First-principles data

Compound, Symmetry, Case, Functional, Result, experiment
cadmoindite (cadmium thioindate), -, "gap: G0W0, wavelength: 480, thickness: 500", r2SCAN+rVV10 with independent particles and G0W0's gap, polarization-dependent absorption edge shift 0.00 eV; α(480 nm) 0.00 per μm; maximum theoretical power conversion efficiency (PCE) of a solar absorber layer 500 nm thick 5.7 %; high-frequency dielectric constant ε_∞ in the independent-particle approximation 6.03, electronic permittivity = 6.5
monoclinic Hg2P2Se6, "C2/c, #15", "gap: HSE06, wavelength: 589, thickness: 500", r2SCAN+rVV10 with independent particles and HSE06's gap, polarization-dependent absorption edge shift 0.27 eV; α(589 nm) 1.19 per μm; maximum theoretical power conversion efficiency (PCE) of a solar absorber layer 500 nm thick 20.6 %; high-frequency dielectric constant ε_∞ in the independent-particle approximation 8.44, -
LaWN3, Pna21, "gap: G0W0, wavelength: 589, thickness: 500", r2SCAN with independent particles and G0W0's gap, polarization-dependent absorption edge shift 0.34 eV; α(589 nm) 2.76 per μm; maximum theoretical power conversion efficiency (PCE) of a solar absorber layer 500 nm thick 24.2 %; high-frequency dielectric constant ε_∞ in the independent-particle approximation 10.98, -
orthorhombic BaAl4Te7, "Pmn2_1, #31", "gap: HSE06, wavelength: 450, thickness: 500", r2SCAN+rVV10 with independent particles and HSE06's gap, polarization-dependent absorption edge shift 0.36 eV; α(450 nm) 2.07 per μm; maximum theoretical power conversion efficiency (PCE) of a solar absorber layer 500 nm thick 10.4 %; high-frequency dielectric constant ε_∞ in the independent-particle approximation 7.06, -